DFT results

Q: What does SCAN give for a (11-20)-oriented ordered In0.5Al0.5Sb surface in P3m1 (6.7 Å thick film)?
A: The CBM depth below vacuum is 4.49 eV.